Computed values

[r²SCAN] La6Mn4Co9Sb (space group I4/mcm): magnetic moment = 0.00 μB/atom